Calculated properties

With r²SCAN+rVV10, we obtain for moly disulfide (P63/mmc) (2H polytype, [0001] uniaxial tension, all other stress components zero) a gap between the layers (at 0% tensile strain) of 3.103 Å, a gap between the layers (at 1% tensile strain) of 3.162 Å, a gap between the layers (at 2.5% tensile strain) of 3.252 Å, a gap between the layers (at 5% tensile strain) of 3.404 Å, a gap between the layers (at 7.5% tensile strain) of 3.559 Å and a gap between the layers (at 8.8% tensile strain) of 3.636 Å.